Calculated properties

Crystal, Symmetry, System, Functional, Remark, Result, lab value
PbGe₃C₂, P3m1, at 5 GPa, HISS, doubtful, density of states within about 0.2 eV of the Fermi level 0.080 states/eV per atom, -
CaTiNiAs₂, I4̄m2, -, r2SCAN meta-GGA, -, density 5.180 g/cm³; mean distance to the nearest neighbour 2.606 Å; lattice constant a 3.908 Å; lattice constant c 12.45 Å; mean distance from the Ca site to its 8 nearest neighbours 3.205 Å, -
Sr₂CaMgO₄, I4̄m2, -, PBEsol+D3(BJ), -, highest zone-centre vibration of the computed cell 431.7 cm⁻¹, -
Sc₂AuCuGe₂, P3m1, -, r2SCAN meta-GGA, -, volume 17.5 Å³ per atom, -
CaNiLiGa, R3m, -, DFT (PBEsol), -, elastic constant C33 50.25 GPa; elastic constant C44 19.83 GPa; Poisson's ratio (Hill average) 0.303; longitudinal speed of sound in a polycrystal 4.434 km/s; transverse speed of sound in a polycrystal 2.356 km/s; elastic Debye temperature 297.7 K, -
ZrNbAlC, P6̄m2, -, HISS, -, volume 15.5 Å³ per atom, -
NbMo3S4Se2Te2, P3m1, -, rVV10, -, density of states within about 0.4 eV of the Fermi level 0.391 states/eV per atom; shear modulus (Hill average) 26.57 GPa; Young's modulus (Hill average) 67.79 GPa; elastic constant C11 145.2 GPa; elastic constant C12 56.00 GPa; elastic constant C13 13.75 GPa, -
Ta₂WRu, Fm3̄m, -, rSCAN, doubtful, density of states within about 0.2 eV of the Fermi level 0.377 states/eV per atom; mean Fermi velocity 3.256 10⁵ m/s, -
ZnSnP₂ (zinc tin phosphide), P4̄m2, at 2 GPa, HSE06 hybrid DFT, -, computed smallest direct gap 1.520 eV, ZnSnP2 (I-42d) at ambient pressure: band gap 1.45 eV (298 K)
PtCu2, C2/m, -, EAM (force field), -, lowest optical phonon at the zone centre (negative if imaginary) 86.01 cm⁻¹, -
ordered Mg₀.₅Cd₀.₅S₀.₅Se₀.₅, Pmm2, at 1.5 GPa, vdW-DF-cx, -, volume 25.3 Å³ per atom, -
dhcp palladium, P6₃/mmc, -1.6% uniaxial strain parallel to [112̄0], GFN1-xTB (tight binding), -, lowest optical phonon at the zone centre (negative if imaginary) 38.04 cm⁻¹, -